Al2NP(11-20) surface [P3m1], 3.5 Å film | PBE | ionization energy 5.69 eV